r2SCAN+rVV10 run on Ca4BiBr5 in P2/m, No. 10 finished: cell volume per atom = 32.4 Å^3/atom
r²SCAN run on LiYRhSb in F-43m, No. 216 finished: formation energy from the elements = -0.92 eV atom⁻¹
linear response in PBEsol run on SrAl2Si2 in P-3m1, No. 164 finished: λep = 0.21
r2SCAN+rVV10 run on GeS4 in I41/amd, No. 141 finished: cell volume per atom = 26.7 Å^3/atom